The (130) surface of Y4SiC2 (Cmcm) was studied in r2SCAN+rVV10, where its work function equals 3.27 eV.
the AlB2-type ZrB₂ (101̄1) surface (#191) was studied in DFT-LDA, where its work function equals 4.35 eV. Measurements on ZrB2 (P6/mmm) find a work function of 3.6 eV (thermionic emission).
the TiNb₂O₆ (101̄0) surface (#150) was studied in r2SCAN meta-GGA, where its work function equals 4.23 eV.
the KPd₃Hg₂ (112̄1) surface (#191) was studied in r2SCAN meta-GGA, where its work function equals 3.93 eV.
Within r2SCAN meta-GGA, the (102) surface of Ti4Ta2Nb5 (P-1) is found to have a work function of 4.44 eV.
the Pd₄Cu₃Si (100) surface (#139) was studied in r2SCAN meta-GGA, where its work function equals 4.85 eV.
the PrZnAl (112̄) surface (#12) was studied in r2SCAN meta-GGA, where its work function equals 3.37 eV.
Within r2SCAN meta-GGA, the Sc₂Ti₃Si₄ (010) surface (#62) is found to have a work function of 4.86 eV.
Within r2SCAN meta-GGA, the La₂GeS (100) surface (#141) is found to have a work function of 3.22 eV.
Within r2SCAN meta-GGA, the (151) surface of HfGaGe (Cmcm) is found to have a work function of 3.97 eV.
Within r2SCAN+rVV10, the NdGaTe₂ (101) surface (#63) is found to have a work function of 3.48 eV.
Within r2SCAN+rVV10, the (112) surface of HfNbB4 (Immm) is found to have a work function of 4.39 eV.
Within r2SCAN+rVV10, the In₄Sb₃Se (101) surface (#121) is found to have a work function of 4.27 eV.
Within r2SCAN+rVV10, the (21-31) surface of Mo3Se4 (R-3) is found to have a work function of 5.28 eV.
Within r2SCAN meta-GGA, the Ta₃AsTe₃ (213̄0) surface (#176) is found to have a work function of 4.54 eV.
Within DFT (PBEsol), the YNi₂Si (101) surface (#62) (no spin) is found to have a work function of 3.01 eV.
The (40-1) surface of CaLa8Ir4 (C2/m) was studied in r2SCAN meta-GGA, where its work function equals 2.62 eV.
Within r2SCAN meta-GGA, the (10-12) surface of Mn10Ge3Si3 (P-62m) is found to have a work function of 4.35 eV.
Within r2SCAN meta-GGA, the Chevrel-phase LaMo₆S₈ (011̄2) surface is found to have a work function of 5.06 eV.
the Nb₆RuZn (113) surface (#123) was studied in r2SCAN meta-GGA, where its work function equals 4.20 eV.
the CoPt₃Si₈ (111) surface (#221) (no spin) was studied in r2SCAN meta-GGA, where its work function equals 4.69 eV.
the Ho₂Au₂In (111) surface (#127) was studied in r2SCAN meta-GGA, where its work function equals 3.51 eV.
Within r2SCAN meta-GGA, the AlB2-type HfB₂ (112̄0) surface is found to have a work function of 4.37 eV. Experimentally, HfB2 (P6/mmm) has a work function of 3.85 eV.
Within r2SCAN meta-GGA, the (211) surface of Nb3As (Pm-3n) is found to have a work function of 3.66 eV.
the Cu₃Si (101̄0) surface (#194) was studied in r2SCAN meta-GGA, where its work function equals 4.56 eV.
the Zr₅N₆ (131) surface (#12) was studied in r2SCAN meta-GGA, where its work function equals 2.60 eV.
Within r2SCAN meta-GGA, the Y₂Cu₇ (112̄0) surface (#166) is found to have a work function of 3.90 eV.
The (10-11) surface of TiGe2 (P6222) was studied in r2SCAN meta-GGA, where its work function equals 4.53 eV.
The (-121) surface of CePd7Au4 (P-1) was studied in RPBE, where its work function equals 4.37 eV.
the Ca₂LaGeN (100) surface (#123) was studied in r2SCAN meta-GGA, where its work function equals 1.78 eV.
Within r2SCAN+rVV10, the (40-1) surface of Bi3Te2Se2 (C2/m) is found to have a work function of 4.19 eV.
the Fe₅Ni₃ (201) surface (#65) was studied in r2SCAN meta-GGA, where its work function equals 4.42 eV.